α-cristobalite SiO$_2$(101) surface with 4.9 single silanol groups per nm², band of the twist of CH2 bonded to two C (the higher in wavenumber of 2 such; one mode per cell) at the reacting site after the step O-H* + SiMe3(NC4H8) → O-SiMe2(NC4H8)* + CH4, slab model with a cell area of 1.6 nm²; DFT-PBEsol (remark: such values missed their lab check in r2SCAN+rVV10; the product may have lower forms); harmonic frequency 1214 1/cm